First-principles data

In0.87Ge0.13O1.565 glass; r2SCAN+rVV10 (remark: a learned potential made the glass); high-frequency dielectric constant: 4.31; εs: 15.0